Computed values

Task: estimate the r2SCAN+rVV10 result for the reaction Hf(NMe2)4 → C8H23HfN4* + H* (by C-H scission; Hf(NMe2)4 = tetrakis(dimethylamido)hafnium) at a full inhibitor layer of (3-aminopropyl)triethoxysilane (bound by APTES → SiC7H18NO2* + C2H5O*; 1.3 per nm²) on clean W(110) (1.48 nm² surface unit cell) (remark: the reference layer relaxed to a lower form).
Answer: Bader charge of the reacting W atom at the transition state 0.15 e, Bader charge of the reacting C atom at the transition state 0.33 e and Bader charge of the reacting H atom at the transition state -0.31 e

Q: What does r2SCAN+rVV10 give for the reaction C4H10O3P* + H2 → BuPO3H2 + H* at a full inhibitor layer of butylphosphonic acid (bound by BuPO3H2 + OH* → PC4H10O3* + H2O; 1.4 per nm²) on amorphous WO3 with 4.1 OH per nm² (a model of tungsten's native oxide) (1.46 nm² cell) (remark: one patch of a glass that a learned potential made)?
A: The Bader charge of the reacting W atom at the transition state is 3.10 e.